Computed values

crystal  system  functional  shortest distance from the molecule's C to the surface's Ti [Å]  elongation of the molecule's most stretched Y-C bond on adsorption [%]  net Bader charge of the adsorbed molecule [e]
pristine TiN(100)  tris(methylcyclopentadienyl)yttrium adsorbed, 1.16 nm² cell  r2SCAN+rVV10  2.69  3  -0.08